| Crystal | Space group | Functional | Result |
|---|---|---|---|
| monoclinic ScTi<sub>2</sub>Te<sub>4</sub> | C2/m, monoclinic | r2SCAN+rVV10 | DOS at E<sub>F</sub> with SOC 0.41 per eV per atom |
| orthorhombic Y<sub>4</sub>RhSn<sub>8</sub> | Pmm2, orthorhombic | r2SCAN | DOS at E<sub>F</sub> with SOC 0.42 per eV per atom |
| cubic TaMnFe<sub>4</sub> | F-43m, cubic | r2SCAN | DOS at E<sub>F</sub> with SOC 0.43 per eV per atom; cohesive energy including spin-orbit coupling 4.97 eV/atom |
| Y2NiIr | Amm2 | r2SCAN | DOS at E<sub>F</sub> with SOC 0.61 per eV per atom; cohesive energy including spin-orbit coupling 5.41 eV/atom |
| orthorhombic Ni<sub>4</sub>PtGa | Imma, orthorhombic | r2SCAN | DOS at E<sub>F</sub> with SOC 0.90 per eV per atom |
| cubic Nb<sub>6</sub>PtGa | Pm-3, cubic | r2SCAN | DOS at E<sub>F</sub> with SOC 1.45 per eV per atom |
| tetragonal Co<sub>5</sub>Pt | P4/mmm, tetragonal | r2SCAN | DOS at E<sub>F</sub> with SOC 0.79 per eV per atom; cohesive energy including spin-orbit coupling 4.72 eV/atom |
| orthorhombic TaNiB<sub>2</sub> | Pnma, orthorhombic | r2SCAN | DOS at E<sub>F</sub> with SOC 0.21 per eV per atom; cohesive energy including spin-orbit coupling 6.79 eV/atom |
| orthorhombic TaNiRuRh | Pmmm, orthorhombic | r2SCAN | DOS at E<sub>F</sub> with SOC 0.75 per eV per atom; cohesive energy including spin-orbit coupling 6.27 eV/atom |
| trigonal V<sub>4</sub>Sn<sub>2</sub>CN | P-3m1, trigonal | r2SCAN | DOS at E<sub>F</sub> with SOC 0.53 per eV per atom |
| tetragonal Tb<sub>2</sub>Ni<sub>2</sub>Sn | P4/mbm, tetragonal | r2SCAN | DOS at E<sub>F</sub> with SOC 0.55 per eV per atom |
| orthorhombic Y<sub>5</sub>Sb<sub>2</sub>Te<sub>2</sub> | Cmce, orthorhombic | r2SCAN+rVV10 | DOS at E<sub>F</sub> with SOC 0.69 per eV per atom |
| monoclinic Ba<sub>3</sub>Sc<sub>2</sub>Bi<sub>4</sub> | C2/m, monoclinic | r2SCAN+rVV10 | DOS at E<sub>F</sub> with SOC 0.26 per eV per atom |
| tetragonal KAuIn<sub>3</sub> | I4mm, tetragonal | r2SCAN | DOS at E<sub>F</sub> with SOC 0.44 per eV per atom |
| orthorhombic CaPt<sub>2</sub>Si | Pnma, orthorhombic | r2SCAN | DOS at E<sub>F</sub> with SOC 0.33 per eV per atom; cohesive energy including spin-orbit coupling 5.25 eV/atom |
| PuNi3-type ThFe<sub>3</sub> | R-3m, rhombohedral | r2SCAN | DOS at E<sub>F</sub> with SOC 0.91 per eV per atom |